Calculated properties

We ran rev-vdW-DF2 on the reaction Cu(P(CH3)3)(Cp)* + H* → Cu(P(CH3)3)* + CpH* on Al/Cu-terminated η2-CuAl(001) (axes b < c < a) (remark: this method missed its lab check; the saddle is only one stage's, and another may be higher; DFT didn't follow the whole path) and found that its activation barrier from reactants adsorbed at infinite separation is 0.64 eV.

When the gas-phase conversion of W(CH₃)₅Cl to W(CH₃)₄Cl₂ via protonolysis by HCl with release of CH₄ is calculated with CCSD(T)//ωB97X-D3(BJ) (remark: the same calculation in ωB97M-V missed its lab check on transition metals' reaction enthalpies), the ΔH_rxn at 298 K is -132.0 kJ mol⁻¹.

When the Langmuir–Hinshelwood step acac(a) + N₂H₄(a) → Hacac(a) + NH₂NH(a) over Ir(100) (Hacac: acetylacetone (enol), acac: acetylacetonate) is calculated with optB88-vdW//rev-vdW-DF2 (remark: not checked against measurements), the ΔE_rxn (species adsorbed separately) is -0.24 eV.

We ran r²SCAN-D4/SMD//B3LYP-D4 on Ti-N scission by HCl at an oxidized Ti nitride surface (aqueous, cluster model TiF₃-NH₂) (3 additional explicit water molecules, 1 M preassociated etchant, incoming ligand binds to the metal first) (remark: this method missed its lab check; includes the metal's uptake of water; the metal may hold too few waters) and found that its relative Gibbs energy of the pre-reactive complex (25 °C, separated reactants as zero) is -107.8 kJ mol⁻¹, its ΔG_TS1 referenced to the separate reactants (Ti–Cl bond making and H transfer, T = 25 °C) is -62.4 kJ mol⁻¹, its Gibbs energy with respect to the infinitely separated reactants of the intermediate with the bond intact and a new group other than water coordinated to the metal at 25 °C is -112.5 kJ mol⁻¹, its Gibbs energy at 25 °C of the second transition state, where the titanium–nitrogen bond breaks, referenced to infinitely separated reactants is -53.4 kJ mol⁻¹ and its Gibbs free energy change from the separated reactants to the product complex at 25 °C is -130.2 kJ mol⁻¹.

We ran r2SCAN on an In atom (bonded to 5 O at 2.11 to 2.26 Å) in amorphous InGaZnO_x (In/Ga/Zn molar ratio 2/3/1) (quenched sample no. 6, free of defects) (remark: such values missed their lab check, which had only other elements; a learned potential made the glass; the sign means little, as η is near 1) and found that its quadrupole coupling constant C_Q of ¹¹⁵In is 159 MHz and its electric field gradient asymmetry parameter is 0.96.

We ran rev-vdW-DF2 on H substituted for one Ti atom 2.2 Å below the TiN(100) surface (H sitting off-center within the vacancy, E_f of the vacancy included) (remark: this method missed its lab check on pure metals; reference state: run without spin, though it may be magnetic) and found that its energy of segregation from the corresponding site 4.2 Å deep to this site (negative if favorable) is -0.53 eV.

We ran DD-PBE0 on HSE06 geometries on an As_Si-Ti_Si pair in 4H-SiC (4H polytype, charge 0, spin 1/2, on the hexagonal site of Si and the quasi-cubic site of Si, about Cs symmetry, nucleus: Si with 4 C at 1.85 to 1.91 Å, 2.96 Å from the atom with the most spin, mean of 2 alike) (remark: the isotropic part lacks core polarization) and found that its Fermi-contact hyperfine coupling a for silicon-29 is -11.5 MHz and its ²⁹Si dipolar hyperfine coupling T (A∥ = a_iso + 2T) is -0.64 MHz.

When the recoil ejection of Al from the surface of fluorinated α-Al₂O₃ (0001) with terminal and bridging F coverages of 5.1 and 5.1 nm⁻² (outward kick perpendicular to the surface on the Al atom (5 Al-O plus 1 Al-F surface bonds, 3.24 Å below the top atom), 1.37 nm² supercell at 0 K) is calculated with r²SCAN molecular dynamics (remark: not checked against measurements; it probably comes clear as an ion, and the cost of making it neutral is counted), the outward kinetic energy of the emitted aluminum atom far from the surface, estimated for a recoil of 24.94 eV is 0.75 eV.

We ran r²SCAN-D4//ωB97X-D3(BJ) on the product complex of the gas-phase protolysis RuOF4 + (CH3)2NNH2 → RuO(CH3N(CH3)NH)F3 + HF (spin multiplicity 1) (remark: not checked against measurements) and found that its ΔH_298 with respect to the isolated reactants is -137.3 kJ mol⁻¹.

We ran r2SCAN on a Si_In-Oᵢ pair in cubic In₂O₃ (charge +1, C1 symmetry, local vibrational mode: the 5th highest of 5 found about its light atoms) (remark: may lie within the host's longitudinal optical band) and found that its fraction of the mode's kinetic energy on one O atom 1.76 Å from the defect Si atom is 0.10, its fraction of the mode's kinetic energy on one O atom 1.93 Å from the defect Si atom is 0.10, its fraction of the mode's kinetic energy on a nearby O atom is 0.09, its mode kinetic energy fraction on the defect O is 0.09, its fraction of the mode's kinetic energy on one O atom 1.72 Å from the defect Si atom is 0.09 and its modal KE fraction (O neighbor, 1.47 Å from defect O) is 0.08.

We ran r2SCAN on an Al_Zr-Si_Zr pair in monoclinic ZrO₂ (charge -1, C1 symmetry, local vibrational mode: the 2nd highest of 3) and found that its mode kinetic energy fraction on the defect Si is 0.40, its fractional contribution to the mode's kinetic energy from the larger contributor of 2 oxygen atoms 1.66 Å from the defect's silicon is 0.16, its fraction of the mode's kinetic energy on one O atom 1.67 Å from the defect Si atom is 0.16, its kinetic energy distribution (KED) fraction for the more weakly contributing of 2 O atoms located 1.66 Å from the defect Si is 0.15 and its fraction of the mode's kinetic energy on one O atom 1.65 Å from the defect Si atom is 0.04.

We ran RPBE on rescaled r²SCAN geometries on a self-supporting film (orientation (110), thickness 1.01 nm) of intermetallic Nb₃Al [Pm-3n] (11 atomic layers, Nb termination top and bottom, bulk-truncated d_12(Nb–Al) = 0.92 Å) (remark: not checked against measurements) and found that its formation energy per atom relative to the bulk compound at 0 K (chemical potential of excess atoms taken from aluminum metal) is 0.383 eV per atom and its excess energy normalised by nominal surface area (T = 0 K, extra atoms referred to aluminum metal) is 1.74 J/m^2.